Calculated properties

Task: estimate the DFT (PBEsol) result for H transport along the (10-11)/[1-210] symmetric tilt grain boundary in hexagonal close-packed Ru (remark: the same calculation in r2SCAN missed its lab check).
Answer: segregation energy from its most stable site in bulk Ru (negative if bound) -0.07 eV